Simulation summary

YCuS2 (Pnma), Cr on Cu's site | r2SCAN with HSE06 band edges | unpaired electrons (charge +2) 3 | unpaired electrons (charge +1) 4 | unpaired electrons (charge 0) 5 | unpaired electrons (charge -1) 4
spinel magnesium orthogermanate, Li-on-Mg substitution (LiMg) | r2SCAN with HSE06 band edges (remark: further charges may be stable) | unpaired electrons (charge 0) 1 | unpaired electrons (charge -1) 0.00
TiGeO4 (Cmmm), N-on-O substitution (NO), site 4h at 0.2 0 0.5 | r2SCAN with HSE06 band edges | unpaired electrons (charge +1) 0.00 | unpaired electrons (charge 0) 1 | unpaired electrons (charge -1) 0.00
Ca3In2Si3O12 garnet, Si-on-In antisite (SiIn) | r2SCAN with HSE06 band edges (remark: further charges may be stable) | unpaired electrons (charge +1) 0.00 | unpaired electrons (charge 0) 1
CsNO2 (P3121), Cs vacancy | r2SCAN with HSE06 band edges (remark: further charges may be stable) | unpaired electrons (charge 0) 1 | unpaired electrons (charge -1) 0.00
ordered Mg0.8Zn0.2Se (R3m), F-on-Se substitution (FSe), site 3a at 0 0 0.75 | r2SCAN+rVV10 with HSE06 band edges | unpaired electrons (charge +1) 0.00 | unpaired electrons (charge 0) 1 | unpaired electrons (charge -1) 0.00
YAl7N8 (Cm), Mg-on-Y substitution (MgY) | r2SCAN with HSE06 band edges (remark: further charges may be stable; Its formation energy is below zero at every Fermi level, so either the crystal takes up this defect in bulk, or a competing phase that would limit it isn't listed) | unpaired electrons (charge 0) 1 | unpaired electrons (charge -1) 0.00
InAsS4 (I-4), As self-interstitial (As_i) | r2SCAN+rVV10 with HSE06 band edges (remark: further charges may be stable) | unpaired electrons (charge +3) 0.00 | unpaired electrons (charge +2) 1 | unpaired electrons (charge +1) 0.00 | unpaired electrons (charge 0) 1 | unpaired electrons (charge -1) 0.00
Rb2Na3ReO6 (C2/m), interstitial H atom (H_i) | r2SCAN with HSE06 band edges (remark: further charges may be stable) | unpaired electrons (charge +1) 0.00 | unpaired electrons (charge 0) 1
orthorhombic Sr2Si (Pnma), B on Si's site | r2SCAN with HSE06 band edges | unpaired electrons (charge +2) 1 | unpaired electrons (charge 0) 1 | unpaired electrons (charge -1) 0.00
α-strontium phosphate, interstitial Li atom (Li_i) | r2SCAN with HSE06 band edges (remark: further charges may be stable) | unpaired electrons (charge +1) 0.00 | unpaired electrons (charge 0) 1
Hg2(AsO4)F (C2/c), As vacancy | r2SCAN with HSE06 band edges (remark: further charges may be stable) | unpaired electrons (charge +3) 0.00 | unpaired electrons (charge +2) 1 | unpaired electrons (charge 0) 1 | unpaired electrons (charge -1) 0.00 | unpaired electrons (charge -2) 1
CuNbO3 (P21/c), N on O's site, site 4e at 0.05 0.06 0.81 | r2SCAN with HSE06 band edges | unpaired electrons (charge +1) 0.00 | unpaired electrons (charge 0) 1 | unpaired electrons (charge -1) 0.00
Mg2ZnTe3 (Cc), N on Te's site, site 4a at 0.38 0.24 0.62 | r2SCAN+rVV10 with HSE06 band edges (remark: further charges may be stable) | unpaired electrons (charge 0) 1 | unpaired electrons (charge -1) 0.00
tetragonal YOF (P4/nmm), O vacancy | r2SCAN with HSE06 band edges (remark: further charges may be stable) | unpaired electrons (charge +2) 0.00 | unpaired electrons (charge +1) 1 | unpaired electrons (charge 0) 0.00 | unpaired electrons (charge -1) 1 | unpaired electrons (charge -2) 0.00
Ag2MgSnS4 (I-4), Sn-on-Mg antisite (SnMg) | r2SCAN with HSE06 band edges (remark: further charges may be stable) | unpaired electrons (charge +2) 0.00 | unpaired electrons (charge +1) 1 | unpaired electrons (charge 0) 0.00